Simulation summary

- Cu2 Ge1 Se1 Te2 [Cc, no. 9], temperature: 300: HSE (remark: k-mesh untested) highest principal lattice thermal conductivity at 300 K from the Peierls–Boltzmann equation with the HSE06 hybrid functional 3.50 W m-1 K-1, mean phonon thermal conductivity κ_ph at 300 K for isotopically pure material (Boltzmann transport, HSE06) 3.45 W m-1 K-1, HSE06 lattice thermal conductivity in the a direction at 300 K from the phonon BTE 3.49 W m-1 K-1, κ_ph,b (300 K, HSE06 BTE) 3.47 W m-1 K-1, c-axis lattice thermal conductivity at 300 K from the Boltzmann transport equation with HSE06 3.37 W m-1 K-1